{"formula": "isolated slab with 6 metal-atom layers built from bulk ferroelectric Pca21 HfO2 in the (001) orientation", "case": "polar c axis, 1×2 cell, 2 OH⁻ on the P+ face and 2 H⁺ on the P− face, 2 In_Hf + 1 V_O per 52 Å² cell, In in the outermost cation layer of the P+ face", "xc": "r²SCAN on r²SCAN+rVV10 geometries", "remark": "the same calculation in r2SCAN+rVV10 missed its lab check; includes a lasting rearrangement of the host", "segregation energy from the film's middle (negative if favorable) [eV per In]": -0.145}